DFT results

Task: estimate the r²SCAN result for a (010)-oriented ZnCdSSe surface (Pm) (10.1 Å thick film).
Answer: mean distance to the nearest neighbour 2.391 Å, distance between the film's outermost nuclei 8.397 Å and shortest distance between two atoms 2.249 Å

Task: estimate the HSE result for a (10-10)-oriented surface of Lu-Pt-Sn compound LuPtSn (P-62m) (6.4 Å thick film).
Answer: calculated band gap 0.00 eV

Task: estimate the HSE result for the bismuth scandium oxide Bi3ScO6 (R-3).
Answer: calculated band gap 3.43 eV

Task: estimate the HSE result for Au6AgBi5In4 (Fmmm).
Answer: calculated band gap 0.00 eV